Computed values

Within r²SCAN+rVV10, Sc2STe2 [R-3m, rhombohedral] (+1.6% biaxial strain parallel to (0001)) is found to have an a of 3.990 angstrom, a c-axis lattice parameter of 29.15 angstrom, a ρ of 4.677 g cm⁻³, an avg. NN distance r_NN of 2.804 angstrom, a shortest bond length from S to its first coordination sphere of 2.791 angstrom and a maximum distance from S to its first-shell neighbors of 2.791 angstrom.

Within r2SCAN meta-GGA, La5SbBi4 [I4/m, tetragonal] (-1% [001] uniaxial strain) is found to have an a of 10.51 angstrom, a c-axis lattice parameter of 6.571 angstrom, a ρ of 7.564 g cm⁻³, an avg. NN distance r_NN of 3.286 angstrom, a shortest bond length from La to its first coordination sphere of 3.286 angstrom and a maximum distance from La to its first-shell neighbors of 3.343 angstrom.